{"compound": "La2PtZnN", "space_group": "P4/mmm", "method": "PET-OMat-S (machine-learned potential)", "shear modulus (Hill average) [GPa]": 39.60, "Young's modulus (Hill average) [GPa]": 103.4, "elastic constant C11 [GPa]": 142.9, "elastic constant C12 [GPa]": 61.92, "elastic constant C13 [GPa]": 62.06, "elastic constant C33 [GPa]": 140.1}